r2SCAN run on ordered Os2Ge0.5Si2.5(102) surface [P2_12_12] finished: surface energy per unit area = 1.98 J m-2
r2SCAN run on O8Sr6Zr(100) surface [Fm-3m] finished: surface energy per unit area = 0.66 J m-2
r2SCAN run on Lu7RhGe4O20 [P1], (010) surface finished: surface energy per unit area = 1.11 J m-2
r2SCAN run on N2TaV(10-10) surface [P-6m2] finished: surface energy per unit area = 3.06 J m-2
r2SCAN run on Ga3Hg4In2RbS6Se6(100) surface [P1] finished: surface energy per unit area = 0.36 J m-2
r2SCAN run on NbS2 [I4/mcm], (001) surface finished: surface energy per unit area = 0.04 J m-2
r2SCAN run on NiP4W2(0001) surface [R-3m], no spin finished: surface energy per unit area = 1.37 J m-2
r2SCAN run on AsB6P5(110) surface [C222] finished: surface energy per unit area = 1.98 J m-2